Calculated properties

[DFT-r2SCAN] MgSi2C2O (space group R3m, no. 160): formation energy = -1.12 eV per atom
[r2SCAN+U] Mn3Nb2O10 (space group P42/mnm, no. 136): formation energy = -2.42 eV per atom
[r2SCAN+rVV10] MgSO3·5H2O (space group P-1, no. 2): formation energy = -1.32 eV per atom
[r2SCAN+rVV10] Ag2SeO3 (space group P21/c, no. 14): formation energy = -0.59 eV per atom; vs experiment: formation enthalpy -0.631 eV/atom (298 K)
[DFT-r2SCAN] Cu4Si3 (space group P-3m1, no. 164): formation energy = 0.00 eV per atom
[DFT-r2SCAN] HfNbCu2 (space group P4mm, no. 99): formation energy = -0.09 eV per atom
[r2SCAN+rVV10] AuBO2 (space group P21/c), no spin: formation energy = -1.49 eV per atom
[DFT-r2SCAN] Ge (space group I41/a, no. 88): formation energy = 0.18 eV per atom
[HSEsol] Cs3Ag2AuBi2 (space group C2/m): formation energy = -0.35 eV per atom
[DFT-r2SCAN] LuTaRu4Sn2 (space group P4/mmm, no. 123): formation energy = -0.47 eV per atom
[DFT-r2SCAN] Li2IrTeSe5 (space group P21/c): formation energy = -0.57 eV per atom
[SCAN] ScZnIn (space group F-43m, no. 216): formation energy = -0.49 eV per atom
[DFT-r2SCAN] NiGe6 (space group I4/mmm): formation energy = 0.21 eV per atom
[r2SCAN+rVV10] Al2TiS4 (space group Cmcm, no. 63): formation energy = -1.34 eV per atom
[DFT-r2SCAN] AgRuTaO5 (space group Pc, no. 7): formation energy = -1.80 eV per atom
[DFT-r2SCAN] Ti3H2Se3 (space group P-62m, no. 189): formation energy = -0.94 eV per atom
[DFT-r2SCAN] LaMoN3 (space group I23, no. 197), NM calculation: formation energy = -1.04 eV per atom
[DFT-r2SCAN] Hf2SiN4 (space group Pca21, no. 29): formation energy = -1.67 eV per atom
[DFT-r2SCAN] LaMg3AlN4 (space group I41/a, no. 88), NM calculation: formation energy = -1.20 eV per atom
[DFT-r2SCAN] K4FeTe3 (space group Pnma): formation energy = -0.97 eV per atom
[DFT-r2SCAN] CrNb15O13 (space group P4/nmm, no. 129): formation energy = -1.98 eV per atom
[r2SCAN+U+rVV10] Ba4YZnRuMoO12 (space group Pmmn, no. 59): formation energy = -2.71 eV per atom
[DFT-r2SCAN] MoNiIrSi2 (space group P21/m, no. 11): formation energy = -0.54 eV per atom
[r2SCAN+U] AlRuO4 (space group P2/c, no. 13): formation energy = -1.92 eV per atom
[r2SCAN+rVV10] Y2Mg3P4 (space group P-6m2, no. 187): formation energy = -1.12 eV per atom
[r2SCAN+rVV10] BaAu2Ge (space group I-42d): formation energy = -0.37 eV per atom
[r2SCAN+U] Ni2CoMoO6 (space group Pc): formation energy = -1.49 eV per atom
[DFT-r2SCAN] NaYV2O6 (space group Pmn21, no. 31): formation energy = -2.89 eV per atom
[DFT-r2SCAN] CsAg (space group I41md, no. 109): formation energy = 0.19 eV per atom
[r2SCANh] LiFeS2 (space group R3m, no. 160): formation energy = -0.90 eV per atom
[DFT-r2SCAN] MgMn2Zn (space group F-43m, no. 216): formation energy = -0.04 eV per atom
[DFT-r2SCAN] CoNiIr3In2 (space group P-1): formation energy = -0.09 eV per atom